| Crystal | Symmetry | Method | Remark | Result |
|---|---|---|---|---|
| tetragonal BeP$_2$O$_6$ (beryllium polyphosphate) | No. 88 | r²SCAN+rVV10 | without LO-TO splitting | highest optical phonon frequency at Γ 1389 cm-1 |
| trigonal BaAlGeH | No. 156 | r²SCAN with independent particles and r²SCAN's gap | - | ε$_∞$ (IPA) 12.58; difference in optical absorption threshold between polarizations 0.00 eV |